Computed values

Within r²SCAN, Th₂BiO₂I [P4mm] (remark: doubtful: it relaxed to a cell whose proportions differ from the given one's by over 8%; without LO-TO splitting) is found to have a highest zone-center phonon frequency of 427 cm-1.
Within PBE, ZrRuCoSi₂ [I4̄m2] is found to have a theoretical band gap of 0.00 eV.
Ta₂O₅ [Cmmm] (-1% axial strain in the [010] direction) was studied in PBE, where its lowest optical phonon at the zone centre (negative if imaginary) equals -49.58 cm⁻¹.
Within PET-OMat-S (machine-learned potential), PrVO₂S [P4/mmm] is found to have a lowest optical phonon at the zone centre (negative if imaginary) of -199.5 cm⁻¹.